Simulation summary

N12 predicts that rhombohedral NaAg2InCl6 (space group R3, #146) (-3% isotropic strain within the (0001) plane) has a mean high-frequency relative permittivity of 3.456 and a zero-frequency electronic refractive index (directional average) of 1.859.

PBEsol gives rhombohedral ZnAl2TiO6 (space group R3, #146) a mean high-frequency relative permittivity of 4.632, a zero-frequency electronic refractive index (directional average) of 2.152 and a refractive index difference n_e − n_o of -0.098.

PBEsol gives tetragonal In2Te5 (space group I4/m, #87) (remark: doubtful) a mean high-frequency relative permittivity of 16.25 and a zero-frequency electronic refractive index (directional average) of 4.031.

PBEsol gives Ba3Ca3Sr2Ta4O18 (space group P-6) a mean high-frequency relative permittivity of 3.857, a zero-frequency electronic refractive index (directional average) of 1.964 and a refractive index difference n_e − n_o of -0.127.